formula & space group & theory & DOS near E_F (about ±0.4 eV) [states/eV per atom] \\
\hline
BaIn3Bi2 & C2/m, #12 & DFT-r2SCAN & 0.370 \\